DFT results

With PET-OMat-S (machine-learned potential), we obtain for Pt5Al3 in Cmmm a volume per atom of 15 A^3/atom.
Calculations on Pb2MnO3 in Immm with HSEsol (remark: not the ground state) yield a softest optical mode frequency at q = 0 (negative if unstable) of -111.2 cm-1.
With HSE, we obtain for the calcium ruthenium hydride Ca2RuH6 in Fm-3m (fixed Sr2RuH6 cell) a calculated lowest direct bandgap of 3.620 eV.
With GGA-PBEsol, we obtain for LiInTe2 in P3m1 (remark: without LO-TO splitting) a highest optical phonon frequency at Γ of 326 cm-1.
With LDA, we obtain for the scandium aluminum antimonide ScAl4Sb5 in I-4 (remark: doubtful) an average electron effective mass of 0.61 mₑ.
With HSE, we obtain for the scandium indium nitride Sc5In3N8 in R-3m an E_f of -1.2 eV atom⁻¹.
Calculations on M'-type gadolinium tantalate (+1.5% [010]/[100] shear strain) with GGA-PBEsol yield a softest optical mode frequency at q = 0 (negative if unstable) of 105.6 cm-1.
Calculations on the yttrium zinc platinum germanide YZnPtGe2 in F222 with r2SCAN+rVV10 yield a calculated E_gap of 0.0 eV.
Calculations on Sr2ZnTeO6 in C2/m with GGA-PBEsol yield a mean electronic dielectric constant ε∞ of 4.462 and a static refractive index n(0) averaged over directions of 2.112.
Calculations on AgInAl3 intermetallic in I4mm with BLYP yield a calculated E_gap of 0.0 eV.
With LDA, we obtain for Co2Ir2Ni intermetallic in Cm a DOS within ~0.4 eV of EF of 1.558 states/eV per atom, a spin polarization ratio near the Fermi energy of -12.60 % and a largest on-site spin moment of 1.004 μB.
Calculations on BaTa2As2O11 in R-3m (-1.2% biaxial strain in the (11-20) plane) with PET-MAD-S 1.6 (machine-learned potential) yield a volume per atom of 15 A^3/atom.
With HSE, we obtain for the thallium niobium oxide TlNbO4 in Pnc2 (fixed InNbO4 cell) a calculated E_gap of 3.8 eV.
Calculations on Cd5S4Se in Cm (+4.5% uniaxial strain along [010], other dimensions held) with GGA-PBEsol (remark: without LO-TO splitting) yield a highest optical phonon frequency at Γ of 275 cm-1.
With GGA-PBEsol, we obtain for LaScCo4Ni2C2 in I4/mmm a bulk modulus B of 200 GPa.
Calculations on the magnesium hafnium oxide MgHf2O5 in Cmcm with GGA-PBEsol yield an E_f of -3.3 eV atom⁻¹.